Mn₃CaGeO₈ (space group Cm) | r²SCAN | largest atomic moment 4.09 μB | magnetisation 0.08 T | lead of parallel spins over the best other order -20 meV per magnetic atom
Ni₄Li₃O₈ (space group C2) | r2SCAN+U | calculated band gap 0.5 eV
CaCd2As2 (space group P-3m1) | HSE | calculated band gap 1.0 eV
CrSbTe (space group Pmn21) | r2SCAN+rVV10 | density 6.69 g/cm³ | cohesive energy 3.26 eV/atom | states at Fermi level 0.095 per eV per atom
Mg₃LaN₃ (space group P3̄1m) | r²SCAN | density 4.11 g/cm³ | energy above competing phases 204 meV/atom | cohesive energy 4.24 eV/atom
AsBrCl₄ (space group P4̄3m) | r2SCAN+D4 | volume 34 Å³/atom
TaZrC₂ (space group R3̄m) | r²SCAN | density 10.26 g/cm³ | cohesive energy 8.12 eV/atom | states at Fermi level 0.27 per eV per atom
Li2PdTe (space group P63/mmc) | GGA-PBE | energy of formation -0.7 eV/atom
BeNaP (space group P6₃/mmc) | GGA-PBE | energy of formation -0.5 eV/atom
CdMoO₆Se (space group P2₁) | r2SCAN+rVV10 | calculated excess of a free layer's least direct gap over its band gap 0.14 eV | depth of a free layer's highest filled level below the vacuum's 8.69 eV | step in the vacuum level across a free layer 0.00 eV | calculated excess of a free layer's band gap over the crystal's 0.16 eV | net moment of a free layer 0 μB per nm²
MoCl₃ (space group Pmmn) | r²SCAN | density 3.14 g/cm³ | energy above competing phases -75 meV/atom | cohesive energy 3.59 eV/atom; vs observed: MoCl3 (phase not stated): density = 3.74 g/cm³
PdTl₂Cl₆ (space group Fm3̄m) | an optimally tuned hybrid (PBE-based) | tuned share of exact exchange at short range 32.2 % | spread of the Wannier function that it's tuned on 1.55 Å²
NaBr·H2O (space group Pmma) | r2SCAN+rVV10 | bulk modulus 22 GPa
double perovskite Ca2MnReO6 (space group P21/c) | GGA-PBE | density 5.89 g/cm³ | energy above competing phases 36 meV/atom | cohesive energy 5.64 eV/atom | states at Fermi level 0.41 per eV per atom
BiAgCl₆ (space group R3̄) | r2SCAN+rVV10 | energy of formation -0.8 eV/atom
CrMn₂Te₃ (space group P6₃22) | r2SCAN+rVV10 | volume 24 Å³/atom
matlockite-type BaClF | GGA-PBE | net moment 0.0 μB/atom
wurtzite MgTe (space group P63mc) | r²SCAN | electronic permittivity by r2SCAN 4.95
BiHC2O6 (space group C2) | HSE | calculated least direct gap 5.37 eV | density 4.57 g/cm³
MoO2Br2 (space group Fmm2) | r2SCAN+rVV10 | energy of formation -1.4 eV/atom; vs observed: MoO2Br2 (phase not stated): formation enthalpy = -1.33 eV/atom (298 K, hydrolysis calorimetry)
defect pyrochlore CrNiRbF₆ (space group Imma) | r2SCAN+U | volume 15 Å³/atom
MnKF₄ (space group P1̄) | GGA-PBEsol | largest atomic moment 3.06 μB | magnetisation 0.00 T | lead of parallel spins over the best other order -5 meV per magnetic atom; vs observed: MnKF4 (P21/c): ordered moment = 3.06 μB (for Mn, low temperature, neutron diffraction)
VOBr₂ (space group Imm2) | r2SCAN+rVV10 | largest atomic moment 0.71 μB | magnetisation 0.00 T | lead of parallel spins over the best other order -4 meV per magnetic atom
Nb₃Ba₂O₉ (space group Cmmm) | r²SCAN | volume 14 Å³/atom
CuCoY₂ (space group Fm3̄m) | GGA-PBE | largest atomic moment 0.59 μB | magnetisation 0.04 T | size of the spin polarisation at Fermi level 2 % | lead of parallel spins over the best other order 14 meV per magnetic atom
Cs4NiOF4 (space group P4/nmm) | r2SCAN+U | net moment 0.0 μB/atom
MgBr₂O₆ (space group P2₁/c) | r²SCAN | energy of formation -0.5 eV/atom
CdSbO₂Cl (space group Pbcm) | r²SCAN | net moment 0.0 μB/atom
Ni₂CuO₄ (space group P1̄) | r²SCAN | net moment 0.0 μB/atom
eitelite Na₂MgC₂O₆ | HSE | calculated band gap 6.6 eV
AlW₈Zr (space group P4/m) | GGA-PBE | energy of formation 0.0 eV/atom
NiRa₃O₅ (space group I4/mcm) | r2SCAN+U | density 8.19 g/cm³ | energy above competing phases 54 meV/atom | states at Fermi level 0.30 per eV per atom